Calculations on TiPtSn (100) on a BiOF (001) substrate with r2SCAN+rVV10 yield a work of separation W_sep of 0.904 J/m2, a minimum interfacial distance of 1.99 Å and a dipole-induced potential shift at the interface of 0.514 eV.
Calculations on PbTe (100) on a Si (110) substrate, lattice match 3 with r2SCAN+rVV10 yield a work of separation W_sep of 0.996 J/m2, a minimum interfacial distance of 2.58 Å and a dipole-induced potential shift at the interface of -0.751 eV.
Calculations on FeSi (100) on a Cu2ZnSiTe4 (001) substrate with r2SCAN+rVV10 yield a work of separation W_sep of 1.87 J/m2, a minimum interfacial distance of 2.40 Å and a dipole-induced potential shift at the interface of 0.494 eV.
With r2SCAN+rVV10, we obtain for CoSi2 (111) on a NbSi2 (0001) substrate a work of separation W_sep of 3.07 J/m2, a minimum interfacial distance of 2.32 Å and a work function of the film minus that of the substrate of 1.03 eV.
With r2SCAN+rVV10, we obtain for Bi2Al4O9 (010) on a CaF2 (110) substrate a work of separation W_sep of 0.515 J/m2, a minimum interfacial distance of 2.45 Å and a dipole-induced potential shift at the interface of -0.306 eV.
Calculations on CoPt (001) on a V2B3 (010) substrate with r2SCAN+rVV10 yield a work of separation W_sep of 4.76 J/m2, a minimum interfacial distance of 2.43 Å and a work function of the film minus that of the substrate of 1.10 eV.
With r2SCAN+rVV10, we obtain for Sn (110) on a Pa (110) substrate a work of separation W_sep of 2.27 J/m2, a minimum interfacial distance of 3.15 Å and a work function of the film minus that of the substrate of 0.835 eV.
Calculations on ilmenite-type CaSnO3 (0001) on a CaMg2Sb2 (0001) substrate with r2SCAN+rVV10 yield a work of separation W_sep of 0.962 J/m2, a minimum interfacial distance of 2.07 Å and a dipole-induced potential shift at the interface of -4.13 eV.
Calculations on P42/mnm GeO2(110) on Fm-3m LaN(100), fit 2 with r2SCAN+rVV10 yield a work of separation W_sep of 1.42 J/m2, a minimum interfacial distance of 1.79 Å and a dipole-induced potential shift at the interface of 2.98 eV.
With r2SCAN+rVV10, we obtain for RbO (011) on a ZnSiN2 (100) substrate, lattice match 2 a work of separation W_sep of 0.445 J/m2, a minimum interfacial distance of 1.98 Å and a dipole-induced potential shift at the interface of -2.14 eV.
With r2SCAN+rVV10, we obtain for hexagonal YSi2 (11-20) on an InSe (0001) [P6_3/mmc] substrate (remark: this method failed a lab check: work of separation) a work of separation W_sep of 0.502 J/m2.
Calculations on Sb2Se3 (100) on a PbS (100) substrate with r2SCAN+rVV10 yield a work of separation W_sep of 0.293 J/m2, a minimum interfacial distance of 3.25 Å and a dipole-induced potential shift at the interface of 0.0296 eV.
Calculations on MgB2 (0001) on a Ru (0001) substrate, lattice match 2 with r2SCAN+rVV10 yield a work of separation W_sep of 5.62 J/m2, a minimum interfacial distance of 2.05 Å and a work function of the film minus that of the substrate of 0.832 eV.
With r2SCAN+rVV10, we obtain for NiO (100) on a BaGeO3 (001) substrate a work of separation W_sep of 0.901 J/m2, a minimum interfacial distance of 2.11 Å and a dipole-induced potential shift at the interface of 1.84 eV.
With r2SCAN+rVV10, we obtain for Nb (100) on a ZnGa2S4 (100) substrate (remark: this method failed a lab check: work of separation) a work of separation W_sep of 2.89 J/m2.
With r2SCAN+rVV10, we obtain for Nb2Se3 (10-1) on a Co2Si (100) substrate a work of separation W_sep of 2.02 J/m2, a minimum interfacial distance of 2.22 Å and a work function of the film minus that of the substrate of 0.757 eV.
Calculations on hexagonal C (0001) on a Rb2PbCl6 (111) substrate with r2SCAN+rVV10 (remark: this method failed a lab check: work of separation) yield a work of separation W_sep of 0.314 J/m2.
Calculations on C2/m BaBiO3(111) on C2/m SrBi2O4(100) with r2SCAN+rVV10 yield a work of separation W_sep of 0.573 J/m2, a minimum interfacial distance of 2.70 Å and a dipole-induced potential shift at the interface of 0.661 eV.
With r2SCAN+rVV10, we obtain for Cmcm FeAl6(001) on P63/mmc Mg(0001) a work of separation W_sep of 1.48 J/m2, a minimum interfacial distance of 2.65 Å and a work function of the film minus that of the substrate of 0.597 eV.
With r2SCAN+rVV10, we obtain for Hf (10-11) on a BiNbO4 (010) substrate (remark: this method failed a lab check: work of separation) a work of separation W_sep of 3.18 J/m2.
Calculations on P-1 Bi4O7(010) on R-3m KHoS2(0001) with r2SCAN+rVV10 yield a work of separation W_sep of 1.50 J/m2, a minimum interfacial distance of 2.66 Å and a dipole-induced potential shift at the interface of 2.33 eV.
With r2SCAN+rVV10, we obtain for Fm-3m Au(111) on Fdd2 Ag2O3(010), fit 2 (remark: this method failed a lab check: work of separation) a work of separation W_sep of 1.99 J/m2.
Calculations on I4/mmm In(110) on P6322 Ni3N(0001) with r2SCAN+rVV10 yield a work of separation W_sep of 2.85 J/m2, a minimum interfacial distance of 2.51 Å and a work function of the film minus that of the substrate of -1.17 eV.
Calculations on Pm-3m Ca3BiN(100) on I4/mmm Sr4As2O(001) with r2SCAN+rVV10 yield a work of separation W_sep of 0.969 J/m2, a minimum interfacial distance of 2.36 Å and a dipole-induced potential shift at the interface of 0.116 eV.